Computed values

formula, case, method, remark, result
"oxygen vacancy with incorporated nitrogen near the interface of amorphous SiO2 on amorphous InGaZnO4, model 2", 5.7 Å into the amorphous SiO2 from interface 1, HSE06, one site in one model; not checked against measurements, binding energy (positive if bound) relative to a free N atom (charge +1 before and after) 4.41 eV; binding energy (positive if bound) relative to a free N atom (charge 0 before and after) 4.53 eV; binding energy (positive if bound) relative to a free N atom (Fermi level at the VBM of amorphous InGaZnO4) 1.49 eV; binding energy (positive if bound) relative to a free N atom (Fermi level at mid-gap of amorphous InGaZnO4) 3.86 eV; binding energy (positive if bound) relative to a free N atom (Fermi level at the CBM of amorphous InGaZnO4) 4.66 eV
oxygen vacancy with incorporated nitrogen near the interface between amorphous Al2O3 and the amorphous InGaZnO4 beneath it, 2.0 Å into the amorphous Al2O3 from interface 2, HSE06, one site in one model; not checked against measurements, binding energy (positive if bound) relative to a free N atom (charge 0 before and after) 5.51 eV
oxygen vacancy with incorporated nitrogen near the interface between amorphous Al2O3 and the amorphous InGaZn4O7 beneath it, 6.4 Å into the amorphous InGaZn4O7 from interface 1, HISS, one site in one model; includes a wider rearrangement of the stack; not checked against measurements, binding energy (positive if bound) relative to a free N atom (charge +1 before and after) 3.51 eV
oxygen vacancy with incorporated nitrogen near the interface between amorphous HfO2 and the amorphous InGaZn4O7 beneath it, 0.9 Å into the amorphous InGaZn4O7 from interface 2, HSE06, one site in one model; includes a wider rearrangement of the stack; not checked against measurements, binding energy (positive if bound) relative to a free N atom (charge +1 before and after) 4.32 eV